Computed values

InAlSb2 (I-42d) (temperature: 300) was studied in r2SCAN+rVV10, where its lattice contribution to the c-axis thermal conductivity at 300 K from Boltzmann transport theory at the r2SCAN level equals 13.61 W/(m·K).